Simulation summary

Formula & Space group & System & measured & Theory & Remark & Result \\
\hline
W$_{2}$Ta (001) surface & #69 & 13.5-Å-thick slab & - & SevenNet-l3i5 (machine-learned potential) & - & surface energy 2.9 J m-2 \\
eta-Zn$_{2}$Mg (10$\bar{1}$0) surface & #194 & 13.4-Å-thick slab & - & DFT (LDA) & - & work function 3.7 eV \\
SnPbSTe & #160 & - & - & PET-OMat-S (machine-learned potential) & - & average volume per atom 30 Å³/atom \\
orthorhombic TaWMo$_2$P$_4$ & Pmm2 & - & - & DFT (r2SCAN) & - & lattice parameter along the a axis 3.212 Å; b-axis length 3.254 Å; c-axis lattice parameter 11.32 Å \\
CdI2-type stannic selenide & - & isolated sheet, 1-layer slab & - & PBEsol+D3 & - & cleavage energy E$_{cl}$ 0.4 J m-2 \\
CdI2-type hafnium(IV) sulfide & - & isolated sheet, 1-layer slab & - & optB86b-vdW & - & VBM depth below vacuum 6.5 eV \\
HfPdSi & Pnma & (010) surface, 7.7 Å film & - & DFT (LDA) & - & work function 4.6 eV \\
ordered Cd$_{0.6}$Zn$_{0.4}$S (010) surface & #8 & 8.1-Å-thick slab & - & HSEsol & - & VBM depth below vacuum 6.7 eV \\
WMo2Si6 & C222 & - & - & PET-MAD-S 1.6 (machine-learned potential) & - & G$_{VRH}$ 139.3 GPa; VRH-averaged elastic modulus E 334.6 GPa; Poisson's ratio ν$_{H}$ in the Hill approximation 0.202 \\
In2GaSb3Te9 & - & sheet & - & RPBE & doubtful & VBM depth below vacuum 4.6 eV \\
AlAg$_{12}$SiSb$_{2}$ & #42 & - & - & PBE+D3(BJ) & - & electronic DOS in a window of about ±0.4 eV centered on the Fermi energy 0.259 states/eV per atom \\
W2MoSi6 & I4/mmm & - & - & PET-OMat-S (machine-learned potential) & - & B$_{0}$ 211 GPa \\
B$_{5}$N$_{2}$P$_{3}$ & #44 & - & - & DFT (LDA) & - & calculated lowest direct bandgap 0.737 eV \\
Al2GaAs3 & Cc & - & - & PET-OMat-S+D3(BJ) (machine-learned potential) & - & formation energy -0.4 eV per atom \\
AgCuO & P4322 & (100) surface, 4.4 Å film & - & DFT-PBEsol & - & average nearest-neighbour interatomic distance 1.903 Å; slab thickness d between the centres of the outermost atoms 3.920 Å; minimum interatomic distance 1.758 Å \\
L11 CuNi (10$\bar{1}$0) surface & - & 4.3-Å-thick slab & - & PET-OMat-S (machine-learned potential) & - & surface energy 2.0 J m-2 \\
GaIn$_{2}$N$_{3}$ & #36 & - & - & DFT (LDA) & - & formation energy -0.4 eV per atom \\
alpha-ZrSi & Pnma & (010) surface, 7.5 Å film & - & rVV10 & doubtful: it includes the strain energy of another functional's geometry & surface energy 1.9 J m-2 \\
CuPt-ordered InAs$_{0.5}$Sb$_{0.5}$ & - & Sn$_\text{In}$ center (next to 3 As and 1 Sb), 1 out of 14 & - & DFT-PBEsol & - & lattice parameter along the a axis 4.488 Å; c-axis lattice parameter 21.81 Å; average distance from the dopant site to its 4 nearest neighbors 2.765 Å; relative change in volume per atom 0.909 % \\
CaLaCd2 & - & (110) film, about 11 Å thick & - & rVV10 & - & electronic DOS in a window of about ±0.2 eV centered on the Fermi energy 0.811 states/eV per atom \\
Al$_{2}$In$_{2}$N$_{3}$As (010) surface & #8 & 8.8-Å-thick slab & - & DFT (LDA) & doubtful: it includes the strain energy of another functional's geometry & surface energy 1.0 J m-2 \\
MoSeTe & - & isolated sheet & - & DFT-PBE & doubtful & VBM depth below vacuum 4.8 eV \\
Pt2Si & I4/mmm & (100) surface, 4.0 Å film & - & DFT-PBE & - & surface energy 1.5 J m-2 \\
ordered CdS$_{0.5}$Se$_{0.5}$ & #156 & Sb$_\text{S}$ center, 1 out of 9 & - & PET-OMat-S (machine-learned potential) & - & substitution energy E$_{sub}$ 2.0 eV \\
ordered Ge$_{1.5}$Si$_{1.5}$C & #160 & Sb$_\text{Si}$ center (next to 3 C and 1 Si), 1 out of 12 & - & GFN1-xTB (tight binding) & - & electronic DOS in a window of about ±0.4 eV centered on the Fermi energy 0.116 states/eV per atom \\
Cu$_{4}$SrAs$_{2}$ (10$\bar{1}$0) surface & #166 & 3.6-Å-thick slab & - & DFT-PBE & - & surface energy 0.9 J m-2 \\
K2TaNbO6 & Fm-3m & neutral Ta vacancy, 40-atom cell & - & DFT (r2SCAN) & - & average outward displacement of the defect's nearest neighbors 0.124 Å; max. displacement of host atoms 0.124 Å \\
indium monoantimonide & - & film, in (010) orientation,, about 9 Å thick, with bismuth in place of the outermost antimony & - & DFT (LDA) & - & average nearest-neighbour interatomic distance 3.020 Å; thickness between the outermost atoms 6.122 Å; nearest-neighbour distance from a substitution site to the rest of the slab 3.032 Å \\
ordered GaSe$_{0.75}$S$_{0.25}$ & #156 & P$_\text{Se}$ center (site 2 of 3), 1 out of 12 & - & DFT (LDA) & doubtful & total magnetization of the cell 0.000 μB; maximum site-projected spin moment 0.000 μB \\
CsInI2 & P-3m1 & (10-10) surface, 17.9 Å film & - & HSE06@PBE & - & calculated lowest direct bandgap 3.222 eV \\
zinc blende copper monobromide (110) surface & - & 10.1-Å-thick slab & bulk CuBr (F-43m): band gap = 2.94 eV (298 K) & hybrid DFT (HSE06) & - & calculated band gap 2.5 eV \\
LaZnSbS & P4/nmm & Sr substituting for La, 1 in 8 & - & AM05 & - & electronic DOS in a window of about ±0.4 eV centered on the Fermi energy 0.199 states/eV per atom \\